Calculated properties

Compound & Symmetry & Case & Theory & S$_{1}$ exciton binding energy (BSE) [eV] & Energy of the first bright exciton relative to the lowest singlet exciton [meV] & Energy of the first non-dark singlet exciton relative to the lowest singlet [meV] & Total oscillator strength of the lowest bright exciton [per nm³] & Oscillator strength of the first bright exciton along its strongest polarization direction [per nm³] & Energy of the lowest singlet exciton relative to the lowest triplet [meV] \\
\hline
AlO(OH) & Pmn2$_{1}$, orthorhombic & gap: G0W0 & the Bethe-Salpeter equation (on r²SCAN's bands) & 0.536 & 0.000 & 0.000 & 1.83 & 5.5 & 85.5 \\